Simulation summary

* AuCuSc2O4 (P-6m2), at 9 GPa: LDA calculated band gap 1.88 eV
* C15 yttrium dialuminide: r2SCAN Voigt-Reuss-Hill Poisson ratio ν_VRH 0.191, speed of sound (longitudinal, polycrystalline) 6.661 km/s, v_t (polycrystal) 4.115 km/s, Debye temperature from elastic constants 496.2 K [measured: Debye temperature 473 K (MgCu2 type, calorimetric, specific heat)]
* trigonal Ta2CN (#156): r2SCAN atomic volume 13.5 Å³/atom
* Bi2SnTe4, atomically thin sheet, cell parameters taken from GeBi2Te4: MACE-MPA-0 (machine-learned potential) (remark: without LO-TO splitting) highest optical phonon frequency at Γ 162 cm⁻¹
* orthorhombic zirconium titanate (#65): PBEsol a 6.641 angstrom, cell length b 6.707 angstrom, c-axis lattice parameter 3.108 angstrom, ρ 4.873 g cm⁻³, average nearest-neighbor distance 1.986 angstrom [measured: ZrTiO4 (orthorhombic, Pbcn): density 5.15 g/cm³ (theoretical density from unit cell)]
* HfTi2NbO8 (Cmmm): PBE total magnetic moment per atom 0.02 μB per atom
* monoclinic CuAuCs2O2 (#12): SevenNet-0 (machine-learned potential) compression modulus 16 GPa
* hexagonal Ni3MnZr2 (#194): PBE total magnetic moment per atom 0.00 μB per atom
* monoclinic NiCoHfSi2 (#5): SevenNet-0 (machine-learned potential) atomic volume 13.5 Å³/atom
* TiZrS2Se2, atomically thin sheet, uniaxial strain of +0.5% parallel to the shortest primitive vector: PBE E_strain 0.125 meV per atom, 2D uniaxial stress σ (positive in tension) 0.309 N/m
* trigonal SnSi3C4 (#156), biaxial ε_∥ = +1%, (0001) plane: HSE06@PBE calculated band gap 2.02 eV
* hexagonal Al3Zr2C4 (#194), biaxial ε_∥ = -2%, (11-20) plane: PBE ε_zz (z normal to the (11-20) plane) 1.089 %
* Tm2Mn12P7 (P-6): PBE atomic volume 12.7 Å³/atom
* hexagonal rhenium ditelluride (#194): LDA ΔE_f 0.18 eV per atom
* tetragonal InAu (#123): PBE lowest optical-branch frequency at the BZ center (negative for an imaginary mode) 50.57 cm⁻¹
* cubic perovskite calcium hafnate (#221), at 1.5 GPa: PBEsol (remark: doubtful) direction-averaged hole mass m_h (harmonic mean) 1.251 m_0